HSE06 run on ZrHfO4 (space group Pc, #7), Al–Y complex (Al_{Zr}–Y_{Zr}), polar orthorhombic phase, Hf and Zr in alternate (001) planes, charge -1, spin 1/2, about C1 symmetry (remark: this charge is never the stable one) finished: total spin population on the Al atoms = -0.01 electrons, total spin population on the Hf atoms = -0.01 electrons, total spin population on the O atoms = 1.02 electrons, total spin population on the Y atoms = 0.00 electrons, total spin population on the Zr atoms = 0.00 electrons
DD-PBE0 on HSE06 geometries run on AlN, Hf–Hf complex (Hf_{Al}–Hf_{Al}), charge -1, spin 1/2, about Cs symmetry finished: total spin population on the Al atoms = 0.23 electrons, total spin population on the Hf atoms = 0.50 electrons, total spin population on the N atoms = 0.27 electrons